tetragonal Ni<sub>5</sub>MgBaP<sub>2</sub> [#123] by r2SCAN => DOS near E<sub>F</sub> (about ±0.2 eV) 0.627 states/eV per atom
monoclinic MoPt<sub>2</sub>TeSe<sub>5</sub> [#8] by WC => DOS near E<sub>F</sub> (about ±0.2 eV) 0.384 states/eV per atom
monoclinic MnGeSe<sub>4</sub> [#12] by HSE06 => DOS near E<sub>F</sub> (about ±0.2 eV) 0.118 states/eV per atom, electron spin polarization in an energy window around E<sub>F</sub> 47.53 %, highest spin moment of any atom 3.641 μB
tetragonal Sc<sub>2</sub>AsSb [#123] by HSE03 => DOS near E<sub>F</sub> (about ±0.2 eV) 0.090 states/eV per atom
monoclinic RuTa<sub>2</sub> [#12] by r²SCAN+SOC => DOS near E<sub>F</sub> (about ±0.2 eV) 0.645 states/eV per atom
B1 yttrium antimonide by r2SCAN => DOS near E<sub>F</sub> (about ±0.2 eV) 0.111 states/eV per atom
cubic NiCr<sub>3</sub> [#223], +1% biaxial strain in (001), no Poisson relaxation by PBEsol => DOS near E<sub>F</sub> (about ±0.2 eV) 1.484 states/eV per atom, total energy per atom referenced to zero strain 4.222 meV/atom, average in-plane stress (tensile positive) 6.233 GPa
monoclinic Sn<sub>4</sub>Ag<sub>2</sub>Au [#12], (001) plane strained biaxially by +3% by HSE06 => DOS near E<sub>F</sub> (about ±0.2 eV) 0.340 states/eV per atom
tetragonal Nb<sub>4</sub>Ta<sub>5</sub> [#139] by r2SCAN => DOS near E<sub>F</sub> (about ±0.2 eV) 1.333 states/eV per atom
tetragonal SiC (silicon carbide) [#115], (001) plane strained biaxially by +0.5% by r2SCAN => DOS near E<sub>F</sub> (about ±0.2 eV) 0.247 states/eV per atom, total energy per atom referenced to zero strain 0.442 meV/atom, average in-plane stress (tensile positive) 1.137 GPa
TaNbCo3Al3 [P4mm] by MS-B86bl => DOS near E<sub>F</sub> (about ±0.2 eV) 0.899 states/eV per atom
tetragonal Cu<sub>3</sub>Ti<sub>2</sub> [#129] by HLE17 => DOS near E<sub>F</sub> (about ±0.2 eV) 0.543 states/eV per atom, electron spin polarization in an energy window around E<sub>F</sub> 4.95 %, highest spin moment of any atom 0.824 μB